Compound  Space group  Case  Functional  Result
CaSrSn2O6  P4/mmm  -  PBEsol  average electron effective mass 0.21 m_0
Fe6SnGe2Si3  P3m1  under uniaxial strain of +3.6% in the [0001] direction  PBEsol  net magnetization 0.59 μ_B/atom
Ga2TeSe  P-6m2  -3% uniaxial strain along [1-100], other dimensions held  PBE+D3(BJ)  harmonic average of the effective mass of holes over crystal directions 0.127 m_0; total energy per atom referenced to zero strain 6.413 meV atom⁻¹; tension-positive uniaxial stress -2.586 GPa
TiMoRe2  Fm-3m  -1% biaxial strain in the (110) plane  PBE  calculated energy gap 0.00 eV
BaBeS4  P21/c  -  PBE  formation enthalpy -0.73 eV per atom
SnZnSeTe  R3m  -  rVV10  crystallographic density D_x 5.470 g/cm^3; mean nearest-neighbor separation 2.732 Å; unit-cell parameter a 4.172 Å; lattice parameter c 23.61 Å; mean Zn-site bond distance (CN = 6) 3.081 Å
MgI2  R-3m  biaxially strained by +3% in the (0001) plane  PBEsol+D3(BJ)  lowest Γ-point phonon frequency excluding acoustic modes (imaginary reported as negative) 69.15 cm-1
TaMoO4  P2_1/c  -  LDA  DOS within ~0.4 eV of E_F 0.492 states/eV per atom; spin polarization near the Fermi level 10.08 %; maximum spin magnetic moment on a single atom 1.767 μ_B